When As_{Se} in RhPSe (No. 198) is calculated with hybrid DFT (HSE06), the E(−/0) - E_VBM is 0.01 eV and the E_CBM - E(−/0) is 1.84 eV.
When V_{Ir} in IrSbP (No. 14) is calculated with hybrid DFT (HSE06) (remark: further charges may be stable), the E(−/0) - E_VBM is 0.70 eV, the E_CBM - E(−/0) is 0.76 eV, the E(2−/−) - E_VBM is 0.86 eV and the E_CBM - E(2−/−) is 0.60 eV.
We ran hybrid DFT (HSE06) on Pm_{Ag} in AgTaS₃ (No. 63) (remark: further charges may be stable; 4f levels left out) and found that its E(+/2+) - E_VBM is 0.28 eV, its E_CBM - E(+/2+) is 0.11 eV, its E(0/+) - E_VBM is 0.36 eV and its E_CBM - E(0/+) is 0.03 eV.
When Rb_{Dy} in RbDyS₂ (No. 166) is calculated with DD-RSH-CAM (remark: 4f levels left out), the E(−/0) - E_VBM is 0.59 eV, the E_CBM - E(−/0) is 3.35 eV, the E(2−/−) - E_VBM is 1.06 eV and the E_CBM - E(2−/−) is 2.89 eV.
We ran r2SCAN with HSE06 band edges on Oᵢ in wolframite indium tantalate and found that its E(+/2+) - E_VBM is 0.64 eV, its E_CBM - E(+/2+) is 4.66 eV, its E(0/+) - E_VBM is 1.25 eV, its E_CBM - E(0/+) is 4.05 eV, its E(2−/0) - E_VBM is 2.88 eV and its E_CBM - E(2−/0) is 2.42 eV.
When Ni_{Ga} in Ga₂AlN₃ (No. 44) is calculated with r2SCAN with HSE06 band edges, the E(+/2+) - E_VBM is 0.06 eV, the E_CBM - E(+/2+) is 3.70 eV, the E(0/+) - E_VBM is 0.56 eV, the E_CBM - E(0/+) is 3.20 eV, the E(−/0) - E_VBM is 2.31 eV and the E_CBM - E(−/0) is 1.45 eV.
When Mg_{Al} in Sr₃Al₂P₄ (No. 15) is calculated with hybrid DFT (HSE06) (remark: further charges may be stable), the E(−/+) - E_VBM is 0.10 eV and the E_CBM - E(−/+) is 1.88 eV.
We ran hybrid DFT (HSE06) on F_{Te} in cadmium telluride and found that its E(−/+) - E_VBM is 1.46 eV and its E_CBM - E(−/+) is 0.05 eV.
When Tiᵢ in TiSn₇O₁₆ (No. 71) is calculated with hybrid DFT (HSE06) (remark: further charges may be stable), the E(0/+) - E_VBM is 3.37 eV and the E_CBM - E(0/+) is 0.02 eV.
We ran hybrid DFT (HSE06) on V_{N} in Sr₂(CN₂)Cl₂ (No. 12) and found that its E(0/+) - E_VBM is 4.21 eV, its E_CBM - E(0/+) is 1.25 eV, its E(−/0) - E_VBM is 4.85 eV, its E_CBM - E(−/0) is 0.61 eV, its E(2−/−) - E_VBM is 5.42 eV and its E_CBM - E(2−/−) is 0.04 eV.
When interstitial S in Y2S3 (Pnma) is calculated with hybrid DFT (HSE06), the E(0/2+) - E_VBM is 0.80 eV and the E_CBM - E(0/2+) is 0.66 eV.
We ran r2SCAN with HSE06 band edges on F vacancy in SrCaNF (R3m) and found that its E(0/+) - E_VBM is 1.25 eV, its E_CBM - E(0/+) is 1.60 eV, its E(−/0) - E_VBM is 2.32 eV and its E_CBM - E(−/0) is 0.54 eV.